Simulation summary

PET-OMat-S (machine-learned potential) run on MoVC (P21/m, No. 11) finished: formation energy per atom = -0.3 eV atom⁻¹
rVV10 run on SiBiSe3 (P-31m, No. 162) finished: formation energy per atom = -0.4 eV atom⁻¹
r²SCAN+rVV10+SOC run on wurtz-stannite MgCu2SiSe4 finished: formation energy per atom = -0.6 eV atom⁻¹
DFT-HSE06 run on MgHg3ZnS5 (R3m, No. 160) finished: formation energy per atom = -0.6 eV atom⁻¹
rVV10 run on Zn8SeTe7 (P3m1) (remark: doubtful: it includes the strain energy of another functional's geometry) finished: formation energy per atom = -0.4 eV atom⁻¹
r²SCAN+D4 run on BaSr3Te4 (P4/mmm, No. 123) finished: formation energy per atom = -2.0 eV atom⁻¹
DFT-r2SCAN run on CaNi (P63/mmc) finished: formation energy per atom = 0.0 eV atom⁻¹
vdW-DF-cx run on Pt2AgCu5 (I4/mmm, No. 139) (remark: doubtful: it includes the strain energy of another functional's geometry) finished: formation energy per atom = -0.1 eV atom⁻¹
DFT-PBEsol run on CoMgSb (F-43m) finished: formation energy per atom = -0.2 eV atom⁻¹
DFT (LDA) run on Ti2VPt (P4/mmm, No. 123) finished: formation energy per atom = -0.6 eV atom⁻¹
DFT-r2SCAN run on Sr6HfO8 (Fm-3m) finished: formation energy per atom = -3.2 eV atom⁻¹
DFT-PBEsol run on Sc2AuAl (P4/mmm, No. 123) finished: formation energy per atom = -0.6 eV atom⁻¹
MACE-MPA-0 (machine-learned potential) run on Au2ZnGe (Fm-3m) finished: formation energy per atom = 0.0 eV atom⁻¹
DFT-HSE06 run on VFeSb (P63/mmc) (remark: doubtful) finished: formation energy per atom = 0.1 eV atom⁻¹
PET-OMat-S (machine-learned potential) run on InGaAlN3 (P3m1) finished: formation energy per atom = -0.6 eV atom⁻¹
DFT-PBEsol run on Rb3Li2I5 (Immm) finished: formation energy per atom = -1.5 eV atom⁻¹